Computed values

Sr2MgAu3Sb4 in P-4m2
functional: r²SCAN+rVV10
interband ε2 (3 eV): 17
interband ε2 (5 eV): 6.4

V2Zn in Fmmm
functional: r²SCAN
interband ε2 (0.5 eV): 57
interband ε2 (0.75 eV): 58
interband ε2 (1 eV): 31
interband ε2 (1.25 eV): 26
interband ε2 (1.5 eV): 30
interband ε2 (2 eV): 22